{"compound": "wurtzite gallium nitride", "space_group": "P63mc", "system": "manganese–vacancy complex (MnGa–VN), charge +3, spin 2, about Cs symmetry, nucleus: Ga with 4 N at 1.92 to 1.95 Å, 3.26 Å from the atom with the most spin, mean of 2 alike", "method": "PBEsol on HSE06 geometries", "remark": "the isotropic part lacks core polarization", "Fermi contact term for ⁶⁹Ga [MHz]": 22.0, "dipolar hyperfine coupling T(⁶⁹Ga) (A∥ = A_iso + 2T) [MHz]": 1.60}